Computed values

[PBEsol on HSE06 geometries] 4H-SiC (P63mc), C on Si's site next to Si on C's site, 4H polytype, charge +1, spin 1/2, on the hexagonal site of C and the quasi-cubic site of Si, about Cs symmetry, nucleus: Si with 3 C at 1.86 to 1.87 Å and 1 Si at 2.21 Å, 2.21 Å from the atom with the most spin (remark: the isotropic part lacks core polarization): isotropic ²⁹Si hyperfine coupling a = 7.19 MHz, axial ²⁹Si hyperfine coupling b (A∥ = a + 2b) = 0.45 MHz